Calculated properties

According to PET-OMat-S (machine-learned potential), tetragonal MnAuLi (space group I4mm, tetragonal) has an elastic constant C44 of 41.67 GPa and a Voigt-Reuss-Hill Poisson ratio ν_VRH of 0.344.
At the PET-OMAD-S (machine-learned potential) level, rhombohedral Ag3Ru4 (space group R-3m, rhombohedral) shows an elastic constant C44 of 45.31 GPa, a Voigt-Reuss-Hill Poisson ratio ν_VRH of 0.327, a polycrystalline longitudinal sound velocity of 4.913 km/s, an aggregate shear-wave velocity V_S of 2.494 km/s and a Debye temperature from elastic constants of 339.2 K.
According to GGA-PBEsol, tetragonal WAs (space group P4/nmm, tetragonal) (remark: doubtful: differences from other cells or methods may come from unequal k-meshes, smearings or other settings) has an elastic constant C44 of 77.06 GPa.
According to GGA-PBEsol, tetragonal MnFe4Al3 (space group P4/mmm, tetragonal) has an elastic constant C44 of 161.9 GPa, a maximum spin magnetic moment on a single atom of 1.776 μ_B, a Voigt-Reuss-Hill Poisson ratio ν_VRH of 0.261, a polycrystalline longitudinal sound velocity of 7.415 km/s, an aggregate shear-wave velocity V_S of 4.216 km/s and a Debye temperature from elastic constants of 623.9 K.
At the MACE-MPA-0 (machine-learned potential) level, Sr2MgAl7 (space group P-4m2) shows an elastic constant C44 of 30.68 GPa, a Voigt-Reuss-Hill Poisson ratio ν_VRH of 0.259, a polycrystalline longitudinal sound velocity of 5.636 km/s, an aggregate shear-wave velocity V_S of 3.216 km/s and a Debye temperature from elastic constants of 375.5 K.
According to GGA-PBEsol, NaIBr2 (space group R-3m) has an elastic constant C44 of -0.24 GPa.
According to EAM (force field), tetragonal Zr4FeCu3 (space group P4/mmm, tetragonal) has an elastic constant C44 of 73.63 GPa, a Voigt-Reuss-Hill Poisson ratio ν_VRH of 0.333, a polycrystalline longitudinal sound velocity of 4.734 km/s, an aggregate shear-wave velocity V_S of 2.368 km/s and a Debye temperature from elastic constants of 313.4 K.
At the PET-OMat-S (machine-learned potential) level, V2Si (space group I4/mmm) shows an elastic constant C44 of 88.15 GPa, a Voigt-Reuss-Hill Poisson ratio ν_VRH of 0.310, a polycrystalline longitudinal sound velocity of 7.345 km/s, an aggregate shear-wave velocity V_S of 3.851 km/s and a Debye temperature from elastic constants of 543.8 K.
At the PET-OMat-S (machine-learned potential) level, tetragonal WRu2Zn (space group P4/mmm, tetragonal) (constrained to the WCo2Zn lattice) shows an elastic constant C44 of 233.3 GPa, a Voigt-Reuss-Hill Poisson ratio ν_VRH of 0.404, a polycrystalline longitudinal sound velocity of 6.198 km/s, an aggregate shear-wave velocity V_S of 2.485 km/s and a Debye temperature from elastic constants of 361.0 K.
At the SevenNet-0 (machine-learned potential) level, Zr6CrAs2 (space group P-62m) shows an elastic constant C44 of 14.29 GPa, a Voigt-Reuss-Hill Poisson ratio ν_VRH of 0.428, a polycrystalline longitudinal sound velocity of 4.560 km/s, an aggregate shear-wave velocity V_S of 1.620 km/s and a Debye temperature from elastic constants of 201.0 K.
According to SevenNet-l3i5 (machine-learned potential), Ca2LuPt7P3 (space group I-4m2) has an elastic constant C44 of 32.23 GPa, a Voigt-Reuss-Hill Poisson ratio ν_VRH of 0.396, a polycrystalline longitudinal sound velocity of 3.886 km/s, an aggregate shear-wave velocity V_S of 1.610 km/s and a Debye temperature from elastic constants of 208.1 K.
According to MACE-MPA-0 (machine-learned potential), trigonal Pb4Sn2SeTe5 (space group P3m1, trigonal) has an elastic constant C44 of 26.09 GPa, a Voigt-Reuss-Hill Poisson ratio ν_VRH of 0.279, a polycrystalline longitudinal sound velocity of 2.894 km/s, an aggregate shear-wave velocity V_S of 1.603 km/s and a Debye temperature from elastic constants of 164.6 K.
According to GGA-PBEsol, cubic TiCuNiGa (space group F-43m, cubic) has an elastic constant C44 of 104.6 GPa and a Voigt-Reuss-Hill Poisson ratio ν_VRH of 0.355.
According to r²SCAN, tetragonal In2BiSb (space group P-4m2, tetragonal) has an elastic constant C44 of 24.58 GPa, a Voigt-Reuss-Hill Poisson ratio ν_VRH of 0.297, a polycrystalline longitudinal sound velocity of 3.205 km/s, an aggregate shear-wave velocity V_S of 1.723 km/s and a Debye temperature from elastic constants of 172.1 K.
According to SevenNet-l3i5+D3(BJ) (machine-learned potential), tetragonal Sr2PdH4 (space group I4/mmm, tetragonal) has an elastic constant C44 of 18.17 GPa, a Voigt-Reuss-Hill Poisson ratio ν_VRH of 0.270, a polycrystalline longitudinal sound velocity of 3.542 km/s, an aggregate shear-wave velocity V_S of 1.988 km/s and a Debye temperature from elastic constants of 271.3 K.
At the r²SCAN level, cubic ZrCo7 (space group Fm-3m, cubic) shows an elastic constant C44 of 130.8 GPa, a maximum spin magnetic moment on a single atom of 2.013 μ_B, a Voigt-Reuss-Hill Poisson ratio ν_VRH of 0.287, a polycrystalline longitudinal sound velocity of 5.740 km/s, an aggregate shear-wave velocity V_S of 3.136 km/s and a Debye temperature from elastic constants of 453.6 K.
According to MACE-MPA-0 (machine-learned potential), tetragonal Al2GeS (space group I-42d, tetragonal) has an elastic constant C44 of 30.87 GPa, a Voigt-Reuss-Hill Poisson ratio ν_VRH of 0.349, a polycrystalline longitudinal sound velocity of 5.882 km/s, an aggregate shear-wave velocity V_S of 2.829 km/s and a Debye temperature from elastic constants of 336.3 K.
At the r²SCAN level, rhombohedral BeHg6Te7 (space group R3, rhombohedral) shows an elastic constant C44 of 13.37 GPa, a Voigt-Reuss-Hill Poisson ratio ν_VRH of 0.334, a polycrystalline longitudinal sound velocity of 2.880 km/s, an aggregate shear-wave velocity V_S of 1.437 km/s and a Debye temperature from elastic constants of 149.2 K.
According to r²SCAN, ZrCd3 (space group Pm-3m) has an elastic constant C44 of 55.94 GPa, a Voigt-Reuss-Hill Poisson ratio ν_VRH of 0.328, a polycrystalline longitudinal sound velocity of 3.942 km/s, an aggregate shear-wave velocity V_S of 1.996 km/s and a Debye temperature from elastic constants of 240.8 K.
At the SevenNet-l3i5 (machine-learned potential) level, tetragonal RhCo4Ga5 (space group P4/mmm, tetragonal) shows an elastic constant C44 of 69.43 GPa and a Voigt-Reuss-Hill Poisson ratio ν_VRH of 0.380.
At the PET-OMat-S (machine-learned potential) level, tetragonal Mn4Pt5 (space group I4/mmm, tetragonal) (remark: not the ground state) shows an elastic constant C44 of 68.46 GPa, a Voigt-Reuss-Hill Poisson ratio ν_VRH of 0.338, a polycrystalline longitudinal sound velocity of 3.826 km/s, an aggregate shear-wave velocity V_S of 1.893 km/s and a Debye temperature from elastic constants of 255.9 K.
At the SevenNet-0 (machine-learned potential) level, trigonal MgTlO6Br (space group P312, trigonal) (constrained to the MgTlO6I lattice) shows an elastic constant C44 of 11.55 GPa, a Voigt-Reuss-Hill Poisson ratio ν_VRH of 0.389, a polycrystalline longitudinal sound velocity of 4.566 km/s, an aggregate shear-wave velocity V_S of 1.948 km/s and a Debye temperature from elastic constants of 281.4 K.
According to PET-OMat-S (machine-learned potential), tetragonal Fe4MnRuPt4Ni2 (space group P4mm, tetragonal) has an elastic constant C44 of 108.3 GPa, a Voigt-Reuss-Hill Poisson ratio ν_VRH of 0.285, a polycrystalline longitudinal sound velocity of 4.605 km/s, an aggregate shear-wave velocity V_S of 2.526 km/s and a Debye temperature from elastic constants of 352.8 K.
At the LDA level, CdHg3S3Te (space group R3m) shows an elastic constant C44 of 11.37 GPa, a Voigt-Reuss-Hill Poisson ratio ν_VRH of 0.401, a polycrystalline longitudinal sound velocity of 3.295 km/s, an aggregate shear-wave velocity V_S of 1.343 km/s and a Debye temperature from elastic constants of 150.8 K.